DFT results

When the (10-10) surface plane of Sc4PtNi2Au (R-3m) (3.9 Å thick) is calculated with HSE06 (remark: doubtful: it includes the strain energy of another functional's geometry), the surface energy is 1.5 J/m².
We ran PBEsol on the (0 0 1) surface plane of CuCo2As2O8 (P-1) (12.4 Å thick) and found that its surface energy is 0.3 J/m².
We ran HSE06 on the (0 1 0) surface plane of IrSi (iridium monosilicide) (P21/c) (20.5 Å thick) (remark: doubtful: it includes the strain energy of another functional's geometry) and found that its surface energy is 2.4 J/m².
When the (1 0 0) surface plane of Ag8Sb (I4/mmm) (17.4 Å thick) is calculated with r2SCAN, the surface energy is 0.9 J/m².
We ran HSE06 on the (0 0 1) surface plane of AgSbS2 (silver antimony sulfide) (P2/c) (10.8 Å thick) and found that its surface energy is 0.1 J/m².
When the (1 0 0) surface plane of TiNi2Al5 (I4/mmm) (3.9 Å thick) is calculated with PET-OMat-S (machine-learned potential), the surface energy is 1.7 J/m².
When the (1 1 0) surface plane of MgHf2Zr (P4mm) (4.4 Å thick) is calculated with PBEsol, the surface energy is 1.6 J/m².
When the (0 1 0) surface plane of MgPd6Ag5 (Cmmm) (12.0 Å thick) is calculated with PET-MAD-S 1.6 (machine-learned potential), the surface energy is 1.3 J/m².
We ran r2SCAN+SOC on the (1 0 0) surface plane of Rb2PdP2 (Cmcm) (9.7 Å thick) (remark: doubtful: it includes the strain energy of another functional's geometry) and found that its surface energy is 0.4 J/m².
When the (11-20) surface of HgZnO2 (R-3m) (8.0 Å film) is calculated with HSE06, the surface energy is 0.3 J/m².
When the (1 0 0) surface plane of FePtCu (Imm2) (5.4 Å thick) is calculated with AM05 (remark: doubtful: it includes the strain energy of another functional's geometry), the surface energy is 2.6 J/m².
When the (1 0 0) surface plane of SrSeO3 (strontium selenite) (Pnma) (18.7 Å thick) is calculated with vdW-DF-cx (remark: doubtful: it includes the strain energy of another functional's geometry), the surface energy is 0.5 J/m².
We ran GAM on the (0 0 1) surface plane of Pt3Ag2 (I4/mmm) (10.1 Å thick) (remark: doubtful: it includes the strain energy of another functional's geometry) and found that its surface energy is 0.7 J/m².
When the (1 0 0) surface plane of NbMn4P2 (P42/mnm) (13.4 Å thick) is calculated with PBEsol (remark: doubtful), the surface energy is 2.6 J/m².
When the (0 0 1) surface plane of BiAlO3 (Pcca) (14.7 Å thick) is calculated with WC (remark: doubtful: it includes the strain energy of another functional's geometry), the surface energy is 1.5 J/m².
When the (010) surface of NbMo4 (Fmmm) (6.7 Å film) is calculated with r2SCAN+SOC (remark: doubtful: it includes the strain energy of another functional's geometry), the surface energy is 3.0 J/m².
When the (0 1 0) surface plane of TaMoN (Cm) (5.9 Å thick) is calculated with optB88-vdW (remark: doubtful: it includes the strain energy of another functional's geometry), the surface energy is 2.7 J/m².
When the (0 0 1) surface plane of K2NbCl2Br4 (C2/m) (11.8 Å thick) is calculated with PET-OMAD-S (machine-learned potential), the surface energy is 0.1 J/m².
When the (1 1 0) surface plane of Ba3SrCa2 (P4/mmm) (13.2 Å thick) is calculated with vdW-DF3-opt2 (remark: doubtful: it includes the strain energy of another functional's geometry), the surface energy is 0.4 J/m².
We ran HSE06 on the (0 0 1) surface plane of BaIrAs2 (Cmcm) (9.0 Å thick) (remark: doubtful: it includes the strain energy of another functional's geometry) and found that its surface energy is 0.7 J/m².
We ran r2SCAN+rVV10 on the (0 0 1) surface plane of PdNi2Sn4 (C2/m) (5.1 Å thick) and found that its surface energy is 1.2 J/m².
We ran HSE06 on the (11-20) surface plane of La4In3 (R-3) (14.6 Å thick) (remark: doubtful: it includes the strain energy of another functional's geometry) and found that its surface energy is 0.7 J/m².
We ran PET-OMAD-S (machine-learned potential) on the (110) surface of TiW (Cmme) (7.7 Å film) and found that its surface energy is 2.8 J/m².
When the (10-10) surface of BaRh2Sb (R-3m) (5.2 Å film) is calculated with PBEsol, the surface energy is 0.9 J/m².
We ran HSE06 on the (11-20) surface plane of BaCuBi (P-6m2) (11.6 Å thick) (remark: doubtful: it includes the strain energy of another functional's geometry) and found that its surface energy is 0.6 J/m².
When the (1 0 0) surface plane of BeCdSe2 (Pmn21) (9.7 Å thick) is calculated with WC (remark: doubtful: it includes the strain energy of another functional's geometry), the surface energy is 0.5 J/m².
We ran r2SCAN on the (1 0 0) surface plane of ZrAuAl2 (Cmcm) (10.2 Å thick) and found that its surface energy is 1.7 J/m².
We ran r2SCAN+rVV10 on the (11-20) surface plane of Ti4C2GeSn (P-6m2) (4.7 Å thick) and found that its surface energy is 2.5 J/m².
We ran PET-MAD-S 1.6 (machine-learned potential) on the (11-20) surface plane of SrRu2O6 (P-31m) (5.2 Å thick) and found that its surface energy is 0.8 J/m².
We ran r2SCAN on the (1 0 0) surface plane of Pd2Al (Pnma) (10.8 Å thick) and found that its surface energy is 1.7 J/m².
When the (0001) surface plane of Au2ZnGa2 (P-3m1) (15.8 Å thick) is calculated with PET-OMat-S (machine-learned potential), the surface energy is 0.5 J/m².
When the (0 0 1) surface plane of MnAu2Ag6 (C2/m) (12.1 Å thick) is calculated with PET-OMat-S (machine-learned potential), the surface energy is 0.8 J/m².